r2SCAN predicts that KLiSeF6 [#149] has a r²SCAN energy gap without spin-orbit interaction of 4.70 eV.